| Formula | Symmetry | Method | Result |
|---|---|---|---|
| PdAuIn2 | No. 164 | HSE12 | calculated energy band gap 0.00 eV |
| InGaS3 | No. 11 | rVV10 | mean distance d_avg of the 3 nearest atoms from the S site 2.511 Å |